- zirconium tantalum niobium silicide (ZrTaNbSi6) [P2, No. 3]: r2SCAN electron-phonon coupling strength λ 0.252, electron MFP at 300 K 16.33 nm
- barium aluminum niobate [Fm-3m, No. 225]: MVS (remark: doubtful) electron band mass 1.07 m0